Calculated properties

When an ultrathin sheet of HfPtS₃Se is calculated with hybrid DFT (HSE06), the lattice parameter along the a axis is 3.619 Å, the b-axis lattice constant is 6.043 Å and the vertical distance between the top and bottom atoms is 3.002 Å.

When Mn substituting for Rh in MoIr2Rh (Cmcm) (1 in 8) is calculated with DFT (r2SCAN), the lattice parameter along the a axis is 5.478 Å, the b-axis lattice constant is 9.481 Å, the unit-cell edge length c is 4.363 Å, the average nearest-neighbor distance at the 12-coordinate dopant site is 2.681 Å and the relative change in volume per atom is -0.616 %.

We ran DFT (r2SCAN) on AgCa₂ (I4/mmm) and found that its lattice parameter along the a axis is 3.712 Å and its unit-cell edge length c is 13.40 Å.

We ran r²SCAN+rVV10 on a Ti_Mo center (site 1 of 3) in Mo₃S₃Se₅V (P3m1) (1/9 substitution) and found that its lattice parameter along the a axis is 3.278 Å, its unit-cell edge length c is 25.34 Å, its average nearest-neighbor distance at the 6-coordinate dopant site is 2.485 Å and its relative change in volume per atom is 0.510 %.

We ran DFT (r2SCAN) on a Pb_Si center (site 4 of 4) in CuLa₂NiSi₄ (C2) (1/16 substitution) and found that its lattice parameter along the a axis is 4.287 Å, its b-axis lattice constant is 16.89 Å, its unit-cell edge length c is 4.152 Å, its average nearest-neighbor distance at the 4-coordinate dopant site is 2.602 Å and its relative change in volume per atom is 2.570 %.

We ran DFT (r2SCAN) on La3CrAlS7 (P63) and found that its lattice parameter along the a axis is 10.24 Å and its unit-cell edge length c is 6.057 Å.

We ran DFT (r2SCAN) on Sn substituting for Pt in L12 Pt3In (Pm-3m) (1 in 24) and found that its lattice parameter along the a axis is 4.030 Å, its average nearest-neighbor distance at the 12-coordinate dopant site is 2.866 Å and its relative change in volume per atom is 1.157 %.

When a Ru_Rh center in CuGeRh₂ (Fm-3m) (1/16 substitution) is calculated with DFT (r2SCAN), the lattice parameter along the a axis is 5.932 Å, the average nearest-neighbor distance at the 8-coordinate dopant site is 2.559 Å and the relative change in volume per atom is -0.027 %.

When RhCo5Ni (Cm) is calculated with DFT (PBEsol), the lattice parameter along the a axis is 4.342 Å, the b-axis lattice constant is 2.513 Å, the unit-cell edge length c is 14.20 Å, the crystallographic density D_x is 9.831 g/cm3, the nearest-neighbor distance averaged over all atoms is 2.442 Å and the average distance from Rh to its 12 nearest neighbors is 2.547 Å.

When AgCu2I4 (P-42m) is calculated with DFT (r2SCAN), the lattice parameter along the a axis is 5.987 Å and the unit-cell edge length c is 6.359 Å.

When Hf₂NbSi₈Ti (C222) is calculated with DFT (r2SCAN), the lattice parameter along the a axis is 4.928 Å, the b-axis lattice constant is 8.453 Å and the unit-cell edge length c is 8.713 Å.

When an Ag_Mg center in MgS₂SeZn₂ (Cm) (1/6 substitution) is calculated with DFT (r2SCAN), the lattice parameter along the a axis is 12.98 Å, the b-axis lattice constant is 3.929 Å, the unit-cell edge length c is 5.621 Å, the average nearest-neighbor distance at the 4-coordinate dopant site is 2.534 Å and the relative change in volume per atom is 0.076 %.

We ran DFT (r2SCAN) on CuS₂Sc₄Se (P2/m) and found that its lattice parameter along the a axis is 6.503 Å, its b-axis lattice constant is 3.676 Å, its unit-cell edge length c is 6.587 Å, its crystallographic density D_x is 4.293 g/cm3, its nearest-neighbor distance averaged over all atoms is 2.623 Å and its average distance from Cu to its 6 nearest neighbors is 2.647 Å.

When Zr substituting for Zn in chalcopyrite ZnSnAs2 (I-42d) (1 in 8) is calculated with DFT (r2SCAN), the lattice parameter along the a axis is 5.918 Å, the unit-cell edge length c is 11.86 Å, the average nearest-neighbor distance at the 4-coordinate dopant site is 2.601 Å and the relative change in volume per atom is 2.617 %.

We ran hybrid DFT (HSE06) on CN₂Zn (C2) and found that its lattice parameter along the a axis is 8.950 Å and its unit-cell edge length c is 5.367 Å.

When Co₂Mn (Fd-3m) is calculated with DFT (PBEsol), the lattice parameter along the a axis is 6.533 Å.

We ran DFT (r2SCAN) on a Mg_Zn center in La₂PdZn (P2₁/m) (1/8 substitution) and found that its lattice parameter along the a axis is 6.124 Å, its b-axis lattice constant is 4.739 Å, its unit-cell edge length c is 8.020 Å, its average nearest-neighbor distance at the 9-coordinate dopant site is 3.197 Å and its relative change in volume per atom is 0.837 %.

When BiLuO₂ (R-3m) is calculated with DFT (r2SCAN), the lattice parameter along the a axis is 3.434 Å, the unit-cell edge length c is 20.71 Å, the crystallographic density D_x is 9.794 g/cm3, the nearest-neighbor distance averaged over all atoms is 2.285 Å and the minimum atomic pair distance r_min is 2.250 Å.

We ran r²SCAN+D3(BJ) on an In_Ga center (3-fold site) in B₃GaN₂P₂ (Cm) (1/4 substitution) (remark: doubtful: a label or description may not fit the structure that was computed) and found that its lattice parameter along the a axis is 12.18 Å, its b-axis lattice constant is 2.898 Å and its unit-cell edge length c is 10.17 Å.

We ran DFT (r2SCAN) on a Ga_Pd center in BaCl₄Pd (Pbcn) (1/4 substitution) and found that its lattice parameter along the a axis is 6.949 Å, its b-axis lattice constant is 12.81 Å, its unit-cell edge length c is 7.421 Å, its average nearest-neighbor distance at the 4-coordinate dopant site is 2.270 Å and its relative change in volume per atom is 0.065 %.

When Se substituting for Te in kotulskite (PdTe) (P63/mmc) (1 in 16) is calculated with DFT (r2SCAN), the lattice parameter along the a axis is 4.163 Å, the unit-cell edge length c is 5.741 Å, the average nearest-neighbor distance at the 6-coordinate dopant site is 2.766 Å and the relative change in volume per atom is -0.918 %.

When Ge substituting for In (6-fold site) in In3S4 (I41/amd) (1 in 12) is calculated with DFT (r2SCAN), the lattice parameter along the a axis is 7.809 Å, the unit-cell edge length c is 10.99 Å, the average nearest-neighbor distance at the 6-coordinate dopant site is 2.714 Å and the relative change in volume per atom is -0.631 %.

We ran DFT (r2SCAN) on a Ga_Ru center in B₃Ru₂ (P6₃/mmc) (6.25% Ga doping) and found that its lattice parameter along the a axis is 2.913 Å, its unit-cell edge length c is 12.81 Å, its average nearest-neighbor distance at the 7-coordinate dopant site is 2.267 Å and its relative change in volume per atom is 0.599 %.

When a Br_Se center in Bi₃Se₂Te₂ (C2/m) (25% Br doping) is calculated with DFT (PBEsol), the lattice parameter along the a axis is 14.09 Å, the b-axis lattice constant is 4.487 Å, the unit-cell edge length c is 7.273 Å, the average nearest-neighbor distance at the 5-coordinate dopant site is 3.160 Å and the relative change in volume per atom is 1.608 %.

We ran DFT (r2SCAN) on HgTe₃Zn₂ (Cm) and found that its lattice parameter along the a axis is 16.46 Å, its b-axis lattice constant is 4.406 Å and its unit-cell edge length c is 10.56 Å.

When LiTlHgTe2 (C2/m) is calculated with hybrid DFT (HSE06), the lattice parameter along the a axis is 14.76 Å, the b-axis lattice constant is 4.687 Å, the unit-cell edge length c is 11.49 Å, the crystallographic density D_x is 6.916 g/cm3, the nearest-neighbor distance averaged over all atoms is 2.937 Å and the conventional unit cell angle β is 126.3 °.

When MgPb₂S₂Se (P3m1) is calculated with hybrid DFT (HSE06), the lattice parameter along the a axis is 4.080 Å, the unit-cell edge length c is 10.18 Å, the crystallographic density D_x is 6.579 g/cm3, the nearest-neighbor distance averaged over all atoms is 2.836 Å and the minimum atomic pair distance r_min is 2.688 Å.

When Ni₂Se₃ (R-3c) is calculated with DFT (r2SCAN), the lattice parameter along the a axis is 6.115 Å, the unit-cell edge length c is 16.02 Å, the crystallographic density D_x is 6.802 g/cm3, the nearest-neighbor distance averaged over all atoms is 2.401 Å and the minimum atomic pair distance r_min is 2.401 Å.

When CuNiZr₄ (P4/mcc) is calculated with DFT (r2SCAN), the lattice parameter along the a axis is 6.582 Å, the unit-cell edge length c is 5.171 Å, the crystallographic density D_x is 7.222 g/cm3, the nearest-neighbor distance averaged over all atoms is 2.696 Å and the minimum atomic pair distance r_min is 2.586 Å.

When Sn substituting for Ti in geikielite (MgTiO3) (R-3) (1 in 8) is calculated with hybrid DFT (HSE06), the lattice parameter along the a axis is 5.071 Å, the unit-cell edge length c is 13.90 Å, the average nearest-neighbor distance at the 6-coordinate dopant site is 2.058 Å and the relative change in volume per atom is 1.399 %.

When AsCu₅Se₆ (C2/m) is calculated with DFT (r2SCAN), the lattice parameter along the a axis is 6.403 Å, the b-axis lattice constant is 10.94 Å and the unit-cell edge length c is 6.389 Å.

When a Bi_Cd center (site 1 of 2) in ordered Mg₀.₂₅Cd₀.₇₅Te (Amm2) (8.33% Bi doping) is calculated with DFT (r2SCAN), the lattice parameter along the a axis is 4.634 Å, the b-axis lattice constant is 9.227 Å, the unit-cell edge length c is 13.31 Å, the average nearest-neighbor distance at the 4-coordinate dopant site is 3.128 Å and the relative change in volume per atom is 1.967 %.